DFT results

a-HfO2 slab with 6.7 surface OH per nm², phenylphosphonic acid adsorbed, 1.19 nm² cell by transition-state theory on optB88-vdW//r²SCAN+rVV10 (remark: not checked against measurements; one patch of a glass that a learned potential made) -> Arrhenius desorption activation energy of the intact molecule at 250 °C 2.04 eV, log10 of the molecular desorption rate constant in s⁻¹ at 150 °C -4.2, log10 of the molecular desorption rate constant in s⁻¹ at 250 °C 0.5, log10 of the molecular desorption rate constant in s⁻¹ at 350 °C 3.6, log10 of the molecular desorption rate constant in s⁻¹ at 450 °C 5.9
Mo vacancy in freestanding monolayer 2H-MoSe2 by DFT-HSE06 (remark: such values missed their lab check) -> (+1/0) level relative to the valence band maximum 0.19 eV, (+1/0) level's depth below the conduction band minimum 1.79 eV, (+1/0) transition level referenced to vacuum -5.54 eV, (0/-1) level relative to the valence band maximum 1.00 eV, (0/-1) level's depth below the conduction band minimum 0.98 eV, (0/-1) transition level referenced to vacuum -4.73 eV
a-Al2O3 slab with 7.2 surface OH per nm², MoO2Br2 adsorbed, 1.11 nm² cell by transition-state theory on rev-vdW-DF2//r²SCAN+rVV10 (remark: not checked against measurements; includes a surface proton's move; one patch of a glass that a learned potential made; the slab has a lower form) -> Arrhenius desorption activation energy of the intact molecule at 250 °C 1.28 eV, log10 of the molecular desorption rate constant in s⁻¹ at 150 °C 3.1, log10 of the molecular desorption rate constant in s⁻¹ at 250 °C 6.0, log10 of the molecular desorption rate constant in s⁻¹ at 350 °C 8.0, log10 of the molecular desorption rate constant in s⁻¹ at 450 °C 9.4
gaseous TeH(NHMe)⁺, doublet, cation of: hydrido(methylamido)tellurium by ωB97X-D3(BJ) -> Te partial atomic charge (Hirshfeld) 0.64 e, charge from Hirshfeld population analysis on the lone H bound to the central Te 0.07 e, Hirshfeld charge on the methylamido ligand 0.29 e, integrated spin density on the Te atom (Hirshfeld partitioning) 0.55, Hirshfeld spin population ρ_spin of the single-atom H substituent on the central Te 0.01, Hirshfeld spin population on the methylamido ligand 0.44